According to r2SCAN+rVV10, Ca and Hf co-doped wurtzite Al0.67Sc0.33N (4.17% and 4.17% of cation sites, respectively) (stress-free, one quasi-random Al28Sc16Hf2Ca2N48 cell) has a mean Z*_⊥(Ca), perpendicular to c of 2.13 e, an average Born effective charge of Ca along the c axis of 2.09 e, a mean Z*_⊥(N), perpendicular to c of -2.79 e and an average Born effective charge of N along the c axis of -2.97 e.